tetragonal ZrO2 in P42/nmc with La at 6.25% and Ga at 6.25% of the cation sites and O vacancies at 3.12% of the O sites for charge neutrality, 0 GPa, Zr28La2Ga2O62 quasirandom supercell, single configuration by r2SCAN+rVV10 (remark: not checked against measurements) → theoretical band gap (counting any defect levels) 4.4 eV
Gd-substituted polar orthorhombic HfO2 with Gd on 6.25% of cation sites and 1.56% of the O sites vacant to compensate it, (001) epitaxial film, -3% biaxial strain, alloy modeled by one Hf30Gd2O63 SQS by HSE06 on r2SCAN+rVV10 geometries (remark: not checked against measurements; 4f levels left out) → theoretical band gap (counting any defect levels) 4.9 eV
h-BN-like Al0.83Sc0.17N with 2.08% In substitution on the cation sublattice, layers constrained to be planar, 0 GPa, Al39Sc8InN48 quasirandom supercell, single configuration by HSE06 on r2SCAN+rVV10 geometries (remark: this method missed its lab check) → theoretical band gap (counting any defect levels) 3.5 eV
h-BN-like GaN with 16.7% Lu substitution on the cation sublattice, layers constrained to be planar, in-plane lattice fixed to that of wurtzite (0001) at -3% biaxial strain, one Ga40Lu8N48 special quasirandom structure by HSE06 on r2SCAN+rVV10 geometries (remark: this method missed its lab check) → theoretical band gap (counting any defect levels) 2.4 eV
h-BN-like Ga0.75Sc0.25N with 8.33% Y substitution on the cation sublattice, layers constrained to be planar, 0 GPa, Ga32Sc12Y4N48 quasirandom supercell, single configuration by LDA (remark: the same calculation in HSE06 missed its lab check) → theoretical band gap (counting any defect levels) 1.6 eV
h-BN-like ZnO with 66.7% Mg substitution on the cation sublattice, layers constrained to be planar, 0 GPa, Mg32Zn16O48 quasirandom supercell, single configuration by HSE06 on r2SCAN+rVV10 geometries (remark: this method missed its lab check) → theoretical band gap (counting any defect levels) 3.7 eV
layered hexagonal (held flat) GaN with B on 25% of the cation sites, stress-free, one quasi-random Ga36B12N48 cell by PBEsol (remark: the same calculation in HSE06 missed its lab check) → theoretical band gap (counting any defect levels) 2.0 eV
layered hexagonal (held flat) Al0.67Sc0.33N with O on 12.5% of the anion sites and compensating vacancies on 4.17% of the cation sites, stress-free, one quasi-random Al30Sc16N42O6 cell by LDA (remark: the same calculation in HSE06 missed its lab check) → theoretical band gap (counting any defect levels) 1.8 eV
w-ZnO:Mg with Mg at 58.3% of cation sites, 0 GPa, Mg28Zn20O48 quasirandom supercell, single configuration by PBEsol (remark: the same calculation in HSE06 missed its lab check) → theoretical band gap (counting any defect levels) 2.1 eV
3-layer stack of BN in Ab Ca Ab stacking, stacking order: bottom → top, anions: uppercase by optB86b-vdW (remark: not checked against measurements) → theoretical band gap 4.4 eV
3-layer stack of GaSe in AbbA BccB CbbC stacking, stacking order: bottom → top, anions: uppercase by LDA (remark: not checked against measurements) → theoretical band gap 1.3 eV
antipolar orthorhombic (Pbca) Hf0.5Zr0.5O2 with uncompensated vacancies on 3.12% of the O sites, stress-free, one quasi-random Hf16Zr16O62 cell by r2SCAN+rVV10 (remark: not checked against measurements) → theoretical band gap (counting any defect levels) 1.8 eV